Simulation summary

Compound & Symmetry & Case & Theory & Result \\
\hline
K$_{2}$Au$_{2}$SnTe$_{4}$ & C222, no. 21 & - & DFT (PBEsol) & 589 nm reflectivity 36.48 %; refractive index n (λ = 589 nm) 3.368; extinction coefficient k at 589 nm 1.459; refractive index n (λ = 193 nm) 1.441; extinction coefficient k at 193 nm 2.049 \\
Li$_{2}$YScS$_{4}$ & P2/m, no. 10 & on the lattice of Li2YScSe4 & PBE0 & calculated smallest valence-to-conduction band gap at the same k-point 3.732 eV \\